Calculated properties

Q: What does HSE06 ΔSCF give for an O atom (bonded to 2 Si at 1.73 to 1.77 Å and 1 Al at 1.81 Å; 3.3 Å from the defect's centre; 1.4 Å into the amorphous SiO2 from the interface) at an O vacancy with added H (charge +3; 0.6 Å into the amorphous Al2O3 from the interface) in a stack of a-Al$_{2}$O$_{3}$ on a-SiO$_{2}$ (remark: atoms' shifts narrowly missed their lab check; one small model of the interface; includes a wider rearrangement of the stack; atoms move off their sites; the passivant doesn't stay bonded at the defect; includes this model's interface dipole)?
A: The O 1s CLS vs. mean BE inside defect-free a-Al$_{2}$O$_{3}$ is 4.16 eV.

Task: estimate the HSE06 result for H interstitial in amorphous In-Si-O (In:Si = 14:1) (mean over samples) (remark: a learned potential made the glass; not checked against measurements; the RPA puts such levels lower in energy; some of its traps are shallow in r2SCAN, and may ionise in a larger cell).
Answer: energy of the conduction band minimum relative to the (+1/-1) transition level, between each charge state's most favourable site -1.00 eV

Q: What does r2SCAN give for Si-site As at the commensurate MoSi$_{2}$(110)/TaN(0001) heterointerface, with tetragonal MoSi$_{2}$ and N-terminated TaN of WC type (most stable site, one solute atom per 0.71 nm², matched at 4:9 surface cells, rotated by 0.1°, TaN strained by 2.8% and 2.5%) (remark: an idealized interface, with no sites tried inside the TaN)?
A: The r$_{min}$(As–Mo) measured from the solute is 2.58 angstrom, the r$_{min}$(As–Si) measured from the solute is 2.58 angstrom, the r$_{min}$(As–N) measured from the solute is 3.43 angstrom, the net Bader charge of the As solute is -0.49 e and the Voronoi volume of the As solute is 17.4 Å³.

Task: estimate the LAK on r²SCAN geometries result for an O atom (neighbours Ga at 1.84 Å (which has 4 O), Ga at 1.85 Å (5 O), Ga at 2.02 Å (4 O); 2.54 Å from the defect) at an O vacancy holding two H (charge 0; as two H on metals; the missing O was bonded to 2 Ga and 1 Zn; nearest metals Ga at 1.7 Å, Ga at 1.9 Å, Zn at 2.0 Å, Ga at 3.0 Å and Ga at 3.2 Å) in amorphous Ga-Zn oxide (Ga:Zn = 5:1) (remark: such values missed their lab check; a learned potential made the glass).
Answer: ¹⁷O C_Q 5.02 MHz and electric field gradient asymmetry parameter 0.16

Task: estimate the r²SCAN molecular dynamics result for one impact of a neutral 25 eV He atom on bare Mo(110) (incident along the normal, aimed at a point 0.1 Å from the highest Mo atom, on a line that passes 0.10 Å from Mo at the top and 1.47 Å from Mo 2.1 Å below the top, slab at 0 K, depths below the host's highest atom, negative above it) (remark: one trajectory, not a mean).
Answer: potential energy change at 0.4 fs 0.02 eV, potential energy change at 2.2 fs 0.08 eV, potential energy change at 4.1 fs 0.23 eV, potential energy change at 6 fs 2.21 eV, potential energy change at 8.5 fs 23.87 eV and potential energy change at 9.6 fs 10.51 eV

Q: What does harmonic transition-state theory on rev-vdW-DF2 give for RhCl(CO)$_{2}$(ad) → RhCl(CO)(ad) + CO(ad) on RhSi(011) (MnP prototype, axis lengths b < a < c, Si-terminated) with Si precoverage 12.6 nm⁻² (1.58 nm² cell) (remark: this method missed its lab check on clean surfaces' barriers; the surface itself rearranges; an adsorbed state may be short-lived; it may split as it lands; the search may have missed a lower arrangement of the layer; only an estimate, as no saddle converged; may be too fast, as any rise to the separated fragments isn't counted)?
A: The base-10 logarithm of the forward reaction rate constant in s⁻¹ at 200 °C is 2.2, the base-10 logarithm of the forward reaction rate constant in s⁻¹ at 300 °C is 4.2 and the base-10 logarithm of the forward reaction rate constant in s⁻¹ at 400 °C is 5.6.

Task: estimate the PBEsol ΔSCF on r²SCAN+rVV10 geometries result for a Mg atom (in C5H5MgO3; bonded to C, and to 3 O of the surface) of the adsorbed product of the step O-Mg(C5H5)* + O3 → O-Mg(C5H5O3)* (earlier: MgCp2 binds at O-H and loses Cp as CpH) on hydroxylated (111) surface of MgO with a bridging OH coverage of 13.1 nm⁻² (coverage 1.09 per nm²) (remark: not checked against measurements; the product may have lower forms).
Answer: core-level Mg 2p3/2 binding-energy shift relative to Mg bonded to 10 C in gaseous MgCp2 -4.45 eV

Q: What does PBEsol give for O_i migration along the (110) twin boundary of MnP-structure NiSi (remark: not checked against measurements; some host atoms leave their sites in the lowest form)?
A: The segregation energy referenced to the identical defect in bulk NiSi (negative values favor segregation) is -0.68 eV.

Q: What does PBEsol on HSE06 geometries give for a N–Ga defect pair (N$_{O}$–Ga$_{Sn}$) in tetragonal rutile O$_{2}$Sn (charge -1, spin 1/2, about C2v symmetry, nucleus: Sn with 6 O at 2.04 to 2.07 Å, 4.76 Å from the atom with the most spin)?
A: The atomic spin population (Voronoi partitioning) is -0.001 electrons.

Task: estimate the G0W0@ωB97X-D3(BJ)//ωB97X-D3(BJ) result for gaseous AuMe(CNMe) (name: methyl(methyl isocyanide)gold) (remark: not checked against measurements).
Answer: binding energy of the occupied level numbered 1 from the HOMO, degenerate sets counted once 8.5 eV, binding energy of the occupied level numbered 2 from the HOMO, degenerate sets counted once 10.1 eV, binding energy of the occupied level numbered 3 from the HOMO, degenerate sets counted once 10.2 eV, binding energy of the occupied level numbered 4 from the HOMO, degenerate sets counted once 10.2 eV, binding energy of the occupied level numbered 5 from the HOMO, degenerate sets counted once 12.8 eV and binding energy of the occupied level numbered 6 from the HOMO, degenerate sets counted once 13.8 eV

Task: estimate the r²SCAN+rVV10 result for the Rh(111)/w-Al$_{0.86}$Sc$_{0.14}$N(0001)/Rh(111) capacitor in short circuit (8 cation planes thick, ordered alloy with zigzag chains of the rarer cation, fcc Rh strained to fit the film, abrupt single-domain model) (remark: not checked against measurements).
Answer: normal component of the electric field within the film (negative if directed against the polarisation) 0.5 MV/cm

Q: What does rev-vdW-DF2 give for a bilayer of α-In2Se3-type Al2Te3 (fourfold side down) on α-In2Se3-type Al2Te3 (fourfold side up) in AcBbA BaAcB stacking (sites lettered from the bottom, anions in capitals) (remark: not checked against measurements)?
A: The interlayer shear mode (SM) frequency for rigid layers is 11.0 cm⁻¹ and the LB mode frequency (rigid-layer approximation) is 21.1 cm⁻¹.